Computed values

V5Mo3(110) surface (P4/mmm), 8.5 Å thick by HISS => DOS near E_F (about ±0.2 eV) 0.664 states/eV per atom
W2MoGe2Si4(110) surface (I4mm), 6.9 Å thick by PBEsol => surface formation energy 2.3 J/m^2
AgAu7CuSn2 (Cm) by PBEsol => DOS near E_F (about ±0.4 eV) 0.319 states/eV per atom
ZnSe(11-20) surface (R3m), 8.0 Å thick by HSE06 => average distance from each atom to its closest neighbor 2.405 Å, slab thickness d between the centres of the outermost atoms 6.423 Å, min. internuclear distance 2.382 Å
Li8Ba2Bi3Sb (Pm) by LDA (remark: doubtful: it includes the strain energy of another functional's geometry) => ΔE_f -0.8 eV per atom
In5N2P2Sb (I-4m2) by LDA (remark: doubtful: it includes the strain energy of another functional's geometry) => ΔE_f 0.0 eV per atom
SrAuAg (P-6m2) by HSE06 (remark: doubtful: it includes the strain energy of another functional's geometry) => ΔE_f -0.5 eV per atom
In3Ga2As4Sb(010) surface (Cm), 8.5 Å thick by LDA (remark: doubtful: it includes the strain energy of another functional's geometry) => surface formation energy 0.6 J/m^2